{"formula": "Zr2N2S(10-10) covered by Nb5Se4(110)", "xc": "r2SCAN+rVV10", "shortest interatomic distance across the interface [Å]": 1.97, "interfacial dipole [eV]": -0.38}